Simulation summary

| Compound | Symmetry | Case | Functional | Result |
|---|---|---|---|---|
| monoclinic Cd₃ZnS₂TeSe | #6 | superlattice with a 1 + 1 repeat | GGA-PBE | mean nearest-neighbour (NN) distance of selenium for a coordination number of 4 2.633 Å; mean nearest-neighbour (NN) distance of tellurium for a coordination number of 4 2.731 Å |
| CdHg2Zn3Se3S3 | Cm | 1 + 1 superlattice | r²SCAN | mean nearest-neighbour (NN) distance of selenium for a coordination number of 4 2.575 Å; mean nearest-neighbour (NN) distance of sulfur for a coordination number of 4 2.453 Å |